Simulation summary

TASK gives tungsten substituting for indium near the interface of amorphous HfO$_2$ on amorphous In$_3$GaZn$_2$O$_8$ (1.3 Å into the amorphous In3GaZn2O8 from interface 1) (remark: one site in one model; the glass itself may hold the carrier; includes a wider rearrangement of the stack; the same calculation in HSE06 missed its lab check) a transition level above valence band of amorphous In3GaZn2O8 (+3/+1) of 1.62 eV and a transition level above valence band of amorphous In3GaZn2O8 (+1/0) of 2.02 eV.